compound	symmetry	case	theory	bulk elastic modulus [GPa]	measured
ScBC	#63	-	r2SCAN meta-GGA	155	-
Sr4GeBr4	C2/m	-	r2SCAN meta-GGA	17	-
Sr4Pd3P	#25	-	r2SCAN meta-GGA	40	-
BeAl2SiN4	#31	-	r2SCAN meta-GGA	218	-
rock-salt magnesium telluride	-	-	r2SCAN meta-GGA	50	-
fcc lanthanum metal	#225	no spin	r2SCAN meta-GGA	23	La (fcc, Fm-3m): bulk modulus = 24.8 GPa
Sr3Ga2O6	#205	no spin	r2SCAN meta-GGA	88	-
Ho4AsS3	#221	-	r2SCAN meta-GGA	101	-
Mg2ZnO3	#164	-	r2SCAN meta-GGA	175	-
LiPbCl3	#63	-	r2SCAN+rVV10	38	-
Al2CS	R-3m	-	r2SCAN+rVV10	60	-
FeUO4 (iron monouranate)	#60	-	r2SCAN meta-GGA	180	-